We ran HSE06 hybrid DFT on C on the S site in Zn4SeS3 (P-43m) (atomically ordered alloy) and found that its highest stable charge state is 3 e and its lowest stable charge state is -2 e. We ran r2SCAN+rVV10 with HSE06 band edges on Sc on Mo's site in 2H-MoTe2 (P63/mmc) (remark: this method missed its lab check) and found that its highest stable charge state is 0.00 e. We ran r2SCAN with HSE06 band edges on Ge on the P site in InAlP2 (P-4m2) (remark: this method missed its lab check) and found that its highest stable charge state is 1 e and its lowest stable charge state is -1 e. We ran DD-RSH-CAM on interstitial Mo in Ga3AlP4 (P-43m) (an ordered alloy) (remark: a lower state may be missing; a further charge may be stable; a charge may not be stable; this method missed its lab check) and found that its highest stable charge state is 3 e.